Calculated properties

At the r2SCAN+rVV10 level, AlSbTe in Pnma shows a mass per unit volume of 4.95 g/cm³, a decomposition energy (negative if stable) of 30 meV atom⁻¹ and an E_coh per atom of 3.33 eV atom⁻¹.
According to r²SCAN, the (20-1) surface of Ni7PtSi8 in P-1 (no spin) has an electron work function of 4.97 eV.
At the r²SCAN level, Cd2Nb3N in P4132 shows an enthalpy of formation of -0.43 eV atom⁻¹.
At the r2SCAN+rVV10 level, RbNa2Bi in Pmmn shows a rigidity modulus of 6 GPa and a Young's modulus of 16 GPa.
According to r²SCAN, Ga2Ru2La3 in P21/m has a volume of 23.5 A^3/atom.
According to r2SCAN+rVV10, Al2MgTe4 in I-4 has an enthalpy of formation of -0.69 eV atom⁻¹.
According to r²SCAN, Ta32Ge32C in R3 (no spin) has a mass per unit volume of 12.55 g/cm³, an E_coh per atom of 6.22 eV atom⁻¹ and an electronic DOS g(EF) of 0.296 per eV per atom.
According to DD-RSH-CAM with spin-orbit coupling, AlInSb2 in P-4m2 has a calculated bandgap energy of 1.12 eV.